Simulation summary

crystal, symmetry, case, functional, vacuum work function [eV]
BaB3C2N(011) surface, #51, -, r2SCAN, 2.38
Mn2Co3Al(021) surface, #65, -, r2SCAN, 3.99
Co4IrGa8(110) surface, #123, -, r2SCAN, 4.46
Ni4GaAl2(110) surface, #139, spin-paired calculation, r2SCAN, 4.88
MgPt(100) surface, #198, -, r2SCAN, 4.12
Zr4V3CrAs4(112) surface, #47, -, r2SCAN, 3.90
LaTiN2(101) surface, #129, -, PBEsol, 2.50
SmCoSi2, Cmcm, "(150) surface, no spin", r2SCAN, 3.92
TiV2Pd9, P-3m1, (20-21) surface, r2SCAN, 4.72
Fe2CoSb3, P63/mmc, (21-30) surface, r2SCAN, 4.31
Zr5N6, Cmcm, (001) surface, r2SCAN, 3.86
Mo3Mn(100) surface, #223, -, r2SCAN, 4.17